First-principles data

Be2SeS in Cmmm, no. 65 by SCAN -> m_e* 0.46 m0
Ca3Ta2O8 in R-3m by PBEsol -> m_e* 0.45 m0
BaTiN2 in P4/nmm by MS1 (remark: doubtful) -> m_e* 0.32 m0
Mg2Be2SSe3 in P3m1 by PBEsol -> m_e* 0.23 m0
MgNaBO3 in P-1, no. 2 by r2SCAN -> m_e* 0.49 m0
LiNbO3-type magnesium metasilicate by PBEsol -> m_e* 0.43 m0
La2CCl2 in P-3m1 by rVV10 -> m_e* 0.54 m0
Sr2Si2As3P in C2 by HLE16 (remark: doubtful) -> m_e* 0.49 m0
CaGeF6 in Fm-3m by LDA -> m_e* 0.66 m0
InFeBr6 in P-1 by r2SCAN -> m_e* 1.73 m0
Fr2PIBr4 in I4mm by r2SCAN -> m_e* 0.87 m0
ZnSrB2O5 in C2, no. 5 by optB88-vdW -> m_e* 0.50 m0
MgCuP (magnesium copper phosphide) in F-43m, no. 216 by HSE06 -> m_e* 0.38 m0
In2GaAsPSb in Cm by HSE06 -> m_e* 0.04 m0
LuAl2N3 (lutetium aluminum nitride) in Imm2, no. 44 by PBEsol -> m_e* 0.46 m0
SnCaSeO6 in P312, no. 149 by HISS+SOC -> m_e* 0.47 m0